DFT results

When the AsP(11-20) surface (R3m) (5.4 Å thick film) is calculated with PBE+D3(BJ), the ionisation energy is 4.9 eV.

When the ferroelectric orthorhombic zirconia(1 0 0) surface (10.6 Å thick film) is calculated with DFT (PBE), the ionisation energy is 7.1 eV.

We ran PBEsol+D3 on a 2D sheet of tin monoxide (SnO) (Pmn2_1) (4-layer slab) and found that its ionisation energy is 4.8 eV. When SnO (P4/nmm) is measured, the ionisation energy is 4.65 eV (film, p-type, measured in air, photoelectron spectroscopy in air).

When the (110) surface of Li3PS2Se2 (Fmm2) (14.4 Å film) is calculated with HSE06@PBE (remark: doubtful: the step to a band edge, which was taken from another method's bands, may not hold here), the ionisation energy is 6.6 eV.

We ran DFT (PBE) on the PdLi2O2(0 1 0) surface (Immm) (3.8 Å thick film) and found that its ionisation energy is 3.8 eV.

We ran PBE+D3(BJ) on the (110) surface of GeSiO4 (C2221) (10.2 Å film) and found that its ionisation energy is 8.3 eV.

When the AlLaCaO4(1 0 0) surface (I4mm) (5.6 Å thick film) is calculated with HSE06@PBE, the ionisation energy is 5.0 eV.

We ran r²SCAN+D3(BJ) on a 2D sheet of Sn2SSe3 (Cm) (1-layer) (remark: doubtful) and found that its ionisation energy is 6.3 eV.

We ran DFT-LDA on the zinc-blende SiGe(1 1 0) surface (17.8 Å slab, dangling bonds saturated with H) and found that its ionisation energy is 4.5 eV.

When the AlGaSbAs(11-20) surface (R3m) (4.2 Å thick film) is calculated with DFT-LDA, the ionisation energy is 5.3 eV.

We ran DFT (PBEsol) on the GaIn2N3(1 0 0) surface (Cmc2_1) (10.4 Å thick film) and found that its ionisation energy is 5.3 eV.

When a 2D sheet of SnSSe (P3m1) (5-layer slab) is calculated with PBE+D3(BJ) (remark: doubtful), the ionisation energy is 6.2 eV.